compound & space group & theory & interband ε$_2$ at 0.5 eV & interband ε$_2$ at 0.75 eV & interband ε$_2$ at 1 eV & interband ε$_2$ at 1.25 eV & interband ε$_2$ at 1.5 eV & interband ε$_2$ at 2 eV \\
\hline
Ag4TeSe & Amm2 & r2SCAN & 5.6 & 5.5 & 5.8 & 8.8 & 10 & 7.4 \\
Nb$_4$VRu$_5$ & #123 & r2SCAN & 103 & 44 & 34 & 31 & 30 & 32 \\